Calculated properties

formula  case  functional  largest H-Si-allyl angle [degrees]
gaseous Si(allyl)H3⁺  doublet, cation of: (allyl)silane  ωB97X-D3(BJ)  127